Calculated properties

spin-polarized r2SCAN+rVV10 on geometries relaxed without spin predicts that a zero-bias junction of FE Hf0.5Zr0.5O2(001) (Pca2_1) with Ti-terminated TiN(111) on both sides (8 cation planes thick, ordered alloy, rock-salt TiN strained to fit the film, abrupt single-domain model, polarization counted from cubic fluorite, polarized from bottom to top, with one added H atom between cation planes 5 and 6 from the bottom, one per 79 Å², neutral cell) (remark: not checked against measurements; the film became distorted at an interface) has an incorporation energy of the added H relative to H2 at 0 K, uncorrected of -0.05 eV.